HISS run on tetragonal AsCdCs (P4/nmm), (100) surface plane, 11.5 Å thin film finished: computed bandgap energy = 0.98 eV
r²SCAN run on cubic At6Fr2LiY (Fm-3m), sulfur incorporated on the astatine sublattice, site fraction 1/24 finished: length of lattice vector a = 12.33 Å, mean distance between the dopant and its 2 nearest neighbours = 2.411 Å, relative change in mean atomic volume = -1.499 %
GGA-PBEsol run on orthorhombic O3Sr2Zn (Pnma), phosphorus incorporated on the oxygen sublattice (site 1 of 3), site fraction 1/24 finished: total magnetic moment per cell = 1 μB, largest atomic spin magnetic moment = 0.331 μB
LDA run on monoclinic PdSe4Sn (C2/m), 2D sheet, layer count 2 finished: electron affinity (EA) = 5.24 eV
r²SCAN run on La6GaSb2 (P-62m), (10-10) surface, 7.4 Å film finished: average DOS within approximately ±0.2 eV of the Fermi level = 1.665 states/eV per atom
WC run on tetragonal AgLa2Sr (P4mm), neutral lanthanum vacancy defect (next to 4 Ag, 8 La and 1 Sr), periodic cell with 32 atoms finished: average DOS within approximately ±0.4 eV of the Fermi level = 1.242 states/eV per atom
r2SCAN+D3(BJ)+SOC run on AlC2Zr3 MAX phase, sulfur incorporated on the carbon sublattice, site fraction 1/12 finished: average DOS within approximately ±0.4 eV of the Fermi level = 0.285 states/eV per atom
HSEsol run on trigonal Ag7Au2 (P-31m), nickel incorporated on the gold sublattice, Ni doping level: 16.7% (remark: doubtful) finished: average DOS within approximately ±0.4 eV of the Fermi level = 0.219 states/eV per atom
MACE-MPA-0 (machine-learned potential) run on tetragonal selenium dioxide (P41212) finished: ΔEf = -0.80 eV/atom [lab value: SeO2 (P42/mbc): formation enthalpy = -230 kJ/mol, or -0.795 eV/atom (298 K)]
GGA-PBEsol run on monoclinic In6Pd5 (C2/m), gold incorporated on the palladium sublattice (site 3 of 3), site fraction 1/15 (remark: doubtful) finished: ΔE_sub = 0.91 eV
PBEsol+U run on monoclinic Ag2F6Mn (C2/m), oxygen incorporated on the fluorine sublattice (site 2 of 2), O doping level: 8.33% finished: total magnetic moment per cell = 5 μB, largest atomic spin magnetic moment = 3.015 μB
r2SCAN+D3(BJ) run on LiBa2GaS4 (P21/m), Br substituting for S (site 1 of 3), 1 in 16 finished: total magnetic moment per cell = 1 μB, largest atomic spin magnetic moment = 0.227 μB
PBEsol+D3(BJ) run on Na2Te2AsPO10 (P1) (remark: doubtful: it includes the strain energy of another functional's geometry) finished: ΔEf = -1.64 eV/atom
HSE06 run on cubic CoIrSc2 (Fm-3m), (110) surface plane, 11.1 Å thin film finished: computed bandgap energy = 0.00 eV
BEEF-vdW run on rhombohedral perovskite CuLaO3 finished: ΔEf = -2.06 eV/atom
r²SCAN run on cubic Ni2SnTi (Fm-3m), silicon incorporated on the tin sublattice, site fraction 1/8 finished: average DOS within approximately ±0.4 eV of the Fermi level = 0.604 states/eV per atom